First-principles data

According to DFT (r2SCAN), the (10$\bar{1}$0) facet of C14 SmOs$_2$ (Sm$_2$Os termination above 2 Os) has a Sm surface-atom displacement along the outward normal, referenced to the slab center of 0.21 angstrom and an Os surface-atom displacement along the outward normal, referenced to the slab center of -0.15 angstrom.
According to DFT (r2SCAN), the (110) facet of moganite (SiO$_2$) (Si termination above O) has a Si surface-atom displacement along the outward normal, referenced to the slab center of -0.71 angstrom.
At the r²SCAN+rVV10 level, the (110) facet of Sr$_2$SnS$_4$ in Ama2, orthorhombic (S termination above 3 S) shows a S surface-atom displacement along the outward normal, referenced to the slab center of -0.13 angstrom.
At the DFT (r2SCAN) level, the (101) facet of TiRhSi in Pnma, orthorhombic (TiSi termination above Ti) shows a Ti surface-atom displacement along the outward normal, referenced to the slab center of -0.20 angstrom and a Si surface-atom displacement along the outward normal, referenced to the slab center of 0.09 angstrom.